Calculated properties

A free-standing 1.1 nm thick (001) film of ZrSi2 (space group Cmcm) (6 atomic layers, 300 K, current along [100]) was studied in RPBE on rescaled r²SCAN geometries (remark: not checked against measurements), where its ballistic conductance per width equals 4.83 G₀/nm, its ballistic conductance per cross-sectional area equals 0.338 ×10¹⁵ S/m², its ratio to the bulk's ballistic conductance per area equals 0.991 and its ratio to the bulk's conductivity (at the same constant relaxation time) equals 0.831.